{"formula": "w-aluminium nitride", "case": "Zr_Al-B_Al associate, charge 0, spin 1/2, about C1 symmetry, nucleus: Al with 4 N at 1.87 to 1.94 Å, 2.89 Å from the atom with the most spin", "xc": "PBEsol on HSE06 geometries", "remark": "the isotropic part lacks core polarization", "a_iso(²⁷Al) [MHz]": 1.43, "²⁷Al dipolar hyperfine coupling b (A∥ = a_iso + 2b) [MHz]": 3.17}